| formula | space group | functional | calculated smallest direct gap [eV] | observed |
|---|---|---|---|---|
| SnS2 | Fd-3m | HSE06@PBE | 2.151 | SnS2 (CdI2 type (C6), P-3m1): smallest direct gap 2.88 eV (direct transition, optical absorption) |